DFT results

When the aqueous cleavage of the Ge-Si bond of Ge(OH)2F-SiH3 (a cluster model of SiGe) by OH⁻ (3 further explicit waters, etchant at 1 mol/L, associative path) is calculated with ωB97M-V/SMD//B3LYP-D4 (remark: this method missed its lab check; ωB97M-V's barriers for Ge and SiGe are far above those from measured etch rates), the Gibbs free energy barrier at 25 °C (largest rise from the reactants or any preceding minimum) is 117.4 kJ/mol, the log₁₀(k_TST/s⁻¹) per bond (25 °C, [etchant] = 1 M) is -7.8 and the log_10 of the per-bond second-order Eyring rate constant (M⁻¹ s⁻¹) at 25 °C in the dilute limit is -2.7.